Task: estimate the HSE result for the (110) face of BeSnSb2 (I-42d, tetragonal) (14.9 Å film).
Answer: valence band maximum below the vacuum level 4.85 eV

Task: estimate the r²SCAN result for a neutral vacancy on the sulfur sublattice (V_S) (site 2 of 2) in Cd5S3Se2 (Immm, orthorhombic) (30-atom cell).
Answer: mean radial displacement of the defect's first coordination shell (positive outward) 0.162 Å and maximum change in position of a host atom 0.180 Å

Task: estimate the mBEEF result for Sn2Si6C2Ge5P (P1, triclinic) (close pair).
Answer: DOS within ~0.4 eV of EF 0.141 states/eV per atom

Q: What does r2SCAN+SOC give for the (0001) face of Mg2Sc2Ag3 (R-3m, rhombohedral) (21.3 Å film)?
A: The surface energy γ is 0.83 J m-2.